DFT results

- ScRu4Sn6 (space group I-42m), (100) surface, 10.2 Å film: HSE06 hybrid DFT work function Φ 4.28 eV
- HfCo$_{6}$Zn$_{5}$ intermetallic, slab model of the (010) surface, ~12 Å slab cut parallel to {110} of the cubic parent structure, with Li occupying the outermost Zn sites: HSE06 hybrid DFT (remark: doubtful) work function Φ 3.01 eV
- RhAuIn4, (101) film, about 7 Å thick ({111} on the underlying cubic axes): DFT (PBEsol) work function Φ 4.14 eV
- scandium rhodium boride (Sc$_{2}$Rh$_{6}$B) (space group #225), (111) surface plane, thickness t = 18.3 Å: r2SCAN meta-GGA work function Φ 4.53 eV
- LaScPd$_{2}$Ga$_{2}$ intermetallic (space group #164), (10-10) surface plane, thickness t = 3.8 Å: BLYP work function Φ 3.85 eV
- Mg$_{3}$La$_{4}$Co$_{2}$ intermetallic (space group #10), (110) surface plane, thickness t = 6.6 Å: HSE03 work function Φ 2.71 eV
- FeCo3Ge (space group Cmcm), (001) surface, 5.9 Å film: optB88-vdW work function Φ 4.73 eV
- Ta$_{3}$Mo intermetallic (space group #51), (001) surface plane, thickness t = 9.2 Å: r2SCAN meta-GGA work function Φ 4.90 eV